TaW₃S₃Se₅ (P1), vanadium on the W site (next to 1 S and 5 Se), 1 in every 6 substituted by LDA (remark: doubtful: it includes the strain energy of another functional's geometry) → substitution energy E_sub -0.38 eV
TiMo₃S₇Se (Pm), Te on the S site (Te_S) (site 6 of 7), 1 in every 28 substituted by HSE06+D3(BJ) (remark: doubtful: it includes the strain energy of another functional's geometry) → substitution energy E_sub 1.52 eV
barium niobium oxide Ba₂Nb₅O₉ (P4/mmm), Ra on the Ba site (Ra_Ba), 1 in every 4 substituted by BEEF-vdW → substitution energy E_sub 0.46 eV
WMo₃P₆As₂ (Cm), Se on the P site (Se_P) (site 2 of 6), 1 in every 18 substituted by r²SCAN+D3(BJ) → substitution energy E_sub 1.20 eV
plutonium hydride PuH₃ (P3̄m1), Zr on the Pu site (Zr_Pu), 1 in every 12 substituted by PBEsol → substitution energy E_sub -0.38 eV
rubidium potassium indium fluoride Rb₂KInF₆ (I4/m), Si on the In site (Si_In), 1 in every 4 substituted by MACE-MPA-0 (machine-learned potential) → substitution energy E_sub -2.73 eV
ReO₂F₃ (P2₁/c), N on the O site (N_O) (site 2 of 2), 1 in every 16 substituted by rVV10 (remark: doubtful: the cell isn't fully relaxed) → substitution energy E_sub 4.52 eV
Ca₂TeF₂ (I4/mmm), Ag on the Ca site (Ag_Ca), 1 in every 10 substituted by vdW-DF-cx (remark: doubtful: it includes the strain energy of another functional's geometry) → substitution energy E_sub 4.57 eV
ordered Ge₀.₈₁₂₅Si₀.₁₈₇₅ (R3m), Bi on the Ge site (Bi_Ge) (site 9 of 13), 1 in every 39 substituted by BEEF-vdW (remark: doubtful: it includes the strain energy of another functional's geometry) → substitution energy E_sub 1.26 eV
La5Sn2O12 (C2/m), As substituting for Sn, 1 in 4 by PBEsol → substitution energy E_sub -0.87 eV
copper zinc tin selenide Cu₂ZnSnSe₄ (I4̄2m), Cr on the Cu site (Cr_Cu), 1 in every 8 substituted by PET-OMat-S+D3(BJ) (machine-learned potential) → substitution energy E_sub 0.56 eV
Cd₃Hg₃S₂Te₄ (Pm), Cl on the Te site (Cl_Te) (site 2 of 4), 1 in every 8 substituted by r2SCAN → substitution energy E_sub -0.41 eV
calcium yttrium selenide CaYSe₂ (R3̄m), P on the Se site (P_Se), 1 in every 14 substituted by r²SCAN+D3(BJ) → substitution energy E_sub 0.31 eV
TaMoS₃Se (Cm), F on the S site (F_S) (site 1 of 3), 1 in every 18 substituted by rVV10 → substitution energy E_sub -1.84 eV
chalcopyrite CdSiAs₂, Cl on the As site (Cl_As), 1 in every 16 substituted by r2SCAN → substitution energy E_sub 0.58 eV
Pd5Sn7 (I4mm), In substituting for Sn (site 2 of 3), 1 in 21 by PBEsol → substitution energy E_sub -0.13 eV
Ca8As5Se (I-4), Bi substituting for As (site 1 of 2), 1 in 10 by r²SCAN+SOC (remark: doubtful: it includes the strain energy of another functional's geometry) → substitution energy E_sub 0.85 eV
Cd₅Zn₅S₈Te₂ (P1), Tl on the Cd site (Tl_Cd) (site 5 of 5), 1 in every 10 substituted by r²SCAN+D3(BJ) (remark: doubtful: it includes the strain energy of another functional's geometry) → substitution energy E_sub 1.76 eV
chromium gallium selenide CrGaSe₃ (Cc), Pb on the Cr site (Pb_Cr), 1 in every 6 substituted by PET-OMat-S (machine-learned potential) (remark: doubtful: it includes the strain energy of another functional's geometry) → substitution energy E_sub 0.92 eV
indium aluminum telluride InAlTe₃ (R3m), Sn on the Al site (Sn_Al), 1 in every 7 substituted by r²SCAN+SOC (remark: doubtful: it includes the strain energy of another functional's geometry) → substitution energy E_sub -0.03 eV
LaZnSbS (R3̄m), P on the Sb site (P_Sb), 1 in every 8 substituted by r²SCAN-L (remark: doubtful: it includes the strain energy of another functional's geometry) → substitution energy E_sub -0.04 eV
CuAlSSe (I2₁2₁2₁), Sn on the Al site (Sn_Al), 1 in every 8 substituted by LDA (remark: doubtful: it includes the strain energy of another functional's geometry) → substitution energy E_sub 2.59 eV
yttrium ruthenium rhodium carbide YRuRh₂C (Cmmm), Ir on the Rh site (Ir_Rh), 1 in every 12 substituted by SG4 (remark: doubtful: it includes the strain energy of another functional's geometry) → substitution energy E_sub 0.27 eV
Ta3W3B4 (Cm), N substituting for B (site 1 of 3), 1 in 12 by HSE06 → substitution energy E_sub 2.55 eV